First-principles data

EuHg3 in P63/mmc, neutral Eu vacancy, Eu-rich by r²SCAN -> unrelaxed E_form 2.34 eV, net moment change 7.3 Bohr magnetons
tetragonal zinc orthotitanate, neutral Zn vacancy, 4a site (0, 0.24, 0), Zn-rich conditions by r²SCAN -> unrelaxed E_form 6.51 eV
calcium scandium silicate in Ia-3d, no. 230, neutral Sc vacancy, Sc-rich conditions by r²SCAN -> unrelaxed E_form 16.15 eV, net moment change 1 Bohr magnetons
monoclinic Nb6C5, neutral C vacancy, 2a site (0, 0, 0), C-rich conditions by r²SCAN -> unrelaxed E_form 1.39 eV, net moment change 0.0 Bohr magnetons